We ran r2SCAN on K2ZnSn (Cmcm) and found that its net magnetic moment μ is 0.0 μB/atom. When Cd₂PdO₄ (Pbam, orthorhombic) is calculated with r2SCAN, the cell volume per atom is 12 Å³/atom. When TcOCl₂·2H₂O (I222, orthorhombic) is calculated with r²SCAN+rVV10 (remark: the magnetic order is undecided), the net magnetic moment μ is 0.0 μB/atom. When Cs₁₃Au₄Bi₃ (R3, rhombohedral) is calculated with PBE, the theoretical density is 4.10 g/cm3, the signed distance to the hull of all other phases (positive above) is 10 meV atom⁻¹ and the cohesive energy of the solid is 1.78 eV per atom. We ran r2SCAN on ZrCo2Be2 (C2/m) and found that its max. atomic moment is 1.28 μ_B, its μ0M is 0.00 T and its modulus of the electron spin polarization P(EF) is 0.0 %. We ran r²SCAN+rVV10 on Ag₃Au₂In₅Se₁₀ (P1, triclinic) and found that its net magnetic moment μ is 0.0 μB/atom. We ran r2SCAN on ScIr₂Si₂ (Pbcm, orthorhombic) and found that its formation energy is -1.0 eV per atom. We ran r²SCAN+U on RbCrICl2 (P42/mcm) and found that its theoretical density is 3.58 g/cm3 and its signed distance to the hull of all other phases (positive above) is 76 meV atom⁻¹. We ran r2SCAN on Ca₂CrOsO₆ (R3, rhombohedral) and found that its net magnetic moment μ is 0.0 μB/atom. We ran DFT (r²SCAN) on MnB₂O₄ (I-4, tetragonal) (start: r²SCAN) and found that its r2SCAN mean-field band gap underlying one-shot GW is 3.57 eV. We ran r2SCAN on CdZrO₃ (Pnma, orthorhombic) and found that its theoretical density is 6.62 g/cm3, its signed distance to the hull of all other phases (positive above) is 39 meV atom⁻¹ and its cohesive energy of the solid is 5.77 eV per atom. We ran r2SCAN on CaBe₂N₂ (I4/mcm, tetragonal) and found that its bulk modulus K is 121 GPa. When D019 NbCo₃ is calculated with r2SCAN, the net magnetic moment μ is 0.0 μB/atom. Experiment gives NbCo3 (C15, Fd-3m) a saturation moment per atom of 0.128 μB. We ran PBEsol on Sc₂TiCo₂ (I4/mmm, tetragonal) and found that its cell volume per atom is 16 Å³/atom. When Li3NiFe5F18 (P321) is calculated with r²SCAN+U, the max. atomic moment is 4.07 μ_B, the μ0M is 0.81 T and the ferromagnetic stabilization energy relative to the lowest competing magnetic order is -15.9 meV per magnetic atom. When Rb4CuAuCl8 (Cmmm) is calculated with r²SCAN+D3, the cell volume per atom is 29 Å³/atom. We ran r²SCAN+U on BaFe(PO4)2 (C2/m) and found that its cell volume per atom is 13 Å³/atom. When AuPSe (R-3) is calculated with r2SCAN, the cell volume per atom is 31 Å³/atom. We ran r2SCAN on Y₂InGe₂ (P4/mbm, tetragonal) and found that its net magnetic moment μ is 0.0 μB/atom. When KLaMn₂O₆ (P4/mmm, tetragonal) is calculated with r2SCAN, the theoretical density is 5.80 g/cm3 and the cohesive energy of the solid is 5.31 eV per atom. When MgTe (F-43m, cubic) is calculated with HSEsol, the net magnetic moment μ is 0.0 μB/atom. We ran r2SCAN on BaTe₂ (C2/c, monoclinic) and found that its theoretical density is 5.23 g/cm3, its signed distance to the hull of all other phases (positive above) is 21 meV atom⁻¹ and its cohesive energy of the solid is 3.60 eV per atom. When Rb₃Mg₂HgBi₃ (Cmme, orthorhombic) is calculated with HSE06, the computed smallest valence-to-conduction band separation at the same k-point is 0.79 eV. When CuPt-ordered GaAs₀.₅P₀.₅ is calculated with HSEsol, the computed smallest valence-to-conduction band separation at the same k-point is 1.89 eV, the theoretical density is 4.84 g/cm3 and the signed distance to the hull of all other phases (positive above) is 10 meV atom⁻¹. Experimentally, GaAs0.5P0.5 (alloy, F-43m) has a smallest direct gap of 2.04 eV (polycrystal, 1e+17 carriers per cm³, 300 K, electroreflectance).